DFT results

| formula | system | method | remark | result |
|---|---|---|---|---|
| a-SiO<sub>2</sub> with 1.4 free OH/nm² | one impact of a neutral 35 eV Ar atom, incident along the normal, aimed at a point 0.1 Å from the highest Si atom, on a line that passes 1.28 Å from O at the top and 1.96 Å from H 0.1 Å above the top, slab at 0 K, depths below the host's highest atom, negative above it | r2SCAN molecular dynamics | one trajectory, not a mean; a learned potential made the glass | slab kinetic energy at 1 fs 0.00 eV; slab kinetic energy at 6 fs 0.00 eV; slab kinetic energy at 11 fs 0.04 eV; slab kinetic energy at 16.3 fs 0.97 eV; slab kinetic energy at 22.5 fs 6.95 eV; slab kinetic energy at 24 fs 9.43 eV |
| bare Si(100), with buckled dimers (p(2×2)) | one impact of a neutral 25 eV Ar atom, incident along the normal, on a line that passes 1.31 Å from Si 0.7 Å below the top and 0.90 Å from Si 1.4 Å below the top, slab at 0 K, depths below the host's highest atom, negative above it | r2SCAN molecular dynamics | one trajectory, not a mean | slab kinetic energy at 393 fs 7.32 eV |
| clean W(100) | one impact of a neutral 8 eV He atom, normal impact, in-plane distance from the aim point 0.81 Å for outermost-layer W and 1.67 Å for W at depth 1.5 Å, sample at 0 K, depths referenced to the topmost host atom, negative outward | r2SCAN molecular dynamics | one trajectory, not a mean | slab kinetic energy at 19.3 fs 0.28 eV; slab kinetic energy at 23.1 fs 0.29 eV; slab kinetic energy at 30.5 fs 0.28 eV; slab kinetic energy at 37.5 fs 0.24 eV; slab kinetic energy at 44.3 fs 0.19 eV; slab kinetic energy at 51.1 fs 0.14 eV |
| clean Pt(111) | one impact of a neutral 6.8 eV Xe atom, θ<sub>i</sub> = 45° from the normal, impact parameters b<sub>1</sub> = 0.94 Å and b<sub>2</sub> = 1.90 Å (both top-layer Pt), T<sub>s</sub> = 0 K, depth = 0 at the topmost host atom, negative above | r2SCAN molecular dynamics | one trajectory, not a mean | slab kinetic energy at 108.8 fs 0.38 eV; slab kinetic energy at 134.4 fs 0.91 eV; slab kinetic energy at 189 fs 0.98 eV; slab kinetic energy at 241.5 fs 0.84 eV; slab kinetic energy at 293.5 fs 0.90 eV; slab kinetic energy at 345.8 fs 1.36 eV |
| clean monoclinic HfO<sub>2</sub>(-111) surface | one impact of a neutral 5 eV O atom, incident along the normal, aimed at a point 0.1 Å from the highest Hf atom, on a line that passes 1.69 Å from O at the top and 0.10 Å from Hf 0.9 Å below the top, slab at 0 K, depths below the host's highest atom, negative above it | r2SCAN molecular dynamics | the total energy wasn't well conserved; one trajectory, not a mean | slab kinetic energy at 1.2 fs 0.00 eV; slab kinetic energy at 9.2 fs 0.00 eV; slab kinetic energy at 17.1 fs 0.01 eV; slab kinetic energy at 24.7 fs 0.03 eV; slab kinetic energy at 34.5 fs 0.64 eV; slab kinetic energy at 45.4 fs 2.06 eV |
| bare Cu(111) | one impact of a neutral 5 eV Cl atom, incident along the normal, aimed at a point 0.1 Å from the highest Cu atom, on a line that passes 0.10 Å from Cu at the top and 1.36 Å from Cu 2.1 Å below the top, slab at 0 K, depths below the host's highest atom, negative above it | r2SCAN molecular dynamics | the total energy wasn't well conserved; one trajectory, not a mean | slab kinetic energy at 1.3 fs 0.00 eV; slab kinetic energy at 11.5 fs 0.01 eV; slab kinetic energy at 21.1 fs 0.02 eV; slab kinetic energy at 30.8 fs 1.46 eV; slab kinetic energy at 41.4 fs 5.97 eV; slab kinetic energy at 67.6 fs 3.53 eV |
| rearranged amorphous Si<sub>3</sub>N<sub>4</sub> with NH<sub>2</sub> and NH groups | one impact of a neutral 50 eV Ar atom, projectile launched perpendicular to the surface, aimed to miss nitrogen 4.2 Å deep by 1.12 Å and silicon 5.2 Å deep by 0.41 Å, 0 K substrate, depths taken from the highest host atom, negative above it | r2SCAN molecular dynamics | one trajectory, not a mean; a learned potential made the glass | slab kinetic energy at 0.8 fs 0.00 eV; slab kinetic energy at 5 fs 0.00 eV; slab kinetic energy at 9.2 fs 0.01 eV; slab kinetic energy at 13.4 fs 0.04 eV; slab kinetic energy at 17.6 fs 0.09 eV; slab kinetic energy at 21.9 fs 0.12 eV |
| graphite (0001) substrate | one impact of a neutral 14 eV Ar atom, θ<sub>i</sub> = 45° from the normal, impact parameters b<sub>1</sub> = 1.26 Å and b<sub>2</sub> = 0.43 Å (both top-layer C), T<sub>s</sub> = 0 K, depth = 0 at the topmost host atom, negative above | r2SCAN molecular dynamics | one trajectory, not a mean | slab kinetic energy at 148.1 fs 3.56 eV |
| pristine Ge(100) in the p(2×2) asymmetric-dimer structure | one impact of a neutral 25 eV Ar atom, incident along the normal, on a line that passes 0.78 Å from Ge 3.0 Å below the top and 1.28 Å from Ge 4.4 Å below the top, slab at 0 K, depths below the host's highest atom, negative above it | r2SCAN molecular dynamics | one trajectory, not a mean | slab kinetic energy at 1.2 fs 0.00 eV; slab kinetic energy at 7.1 fs 0.00 eV; slab kinetic energy at 13 fs 0.00 eV; slab kinetic energy at 19 fs 0.00 eV; slab kinetic energy at 25 fs 0.03 eV; slab kinetic energy at 31.5 fs 0.20 eV |